HSE06 ΔSCF on r²SCAN geometries predicts that the (Vac_{Te} + Vac_{Cd}) complex in zincblende cadmium telluride [F4̄3m] (charge 0, atom: Cd with 3 Te at 2.76 to 2.78 Å, 3.5 Å from the defect) (remark: such values missed their lab check, which had only other elements) has a ΔEB(Cd 3d) relative to the perfect crystal of 0.56 eV. HSE06 ΔSCF on r²SCAN geometries predicts that the (F_{N} + Cd_{Ga}) complex in wurtzite gallium nitride [P6₃mc] (charge -1, atom: Cd with 3 N at 2.17 to 2.26 Å and 1 F at 2.24 Å, part of the defect) (remark: such values missed their lab check, which had only other elements) has a ΔEB(Cd 3d) relative to Cd_Ga (q = -1) of 0.19 eV.